Calculated properties

[PBE] ZrTi3Si4 in Pmm2, P = 5 GPa: maximum first-shell Si–neighbour separation r_max = 2.896 angstrom, ΔV/V_0 = -5.344 %
[r²SCAN] GeSi11 in Cm, -0.8% isotropic strain within the (001) plane: maximum first-shell Si–neighbour separation r_max = 2.395 angstrom, ε_⊥ (normal to the (001) plane) = 0.484 %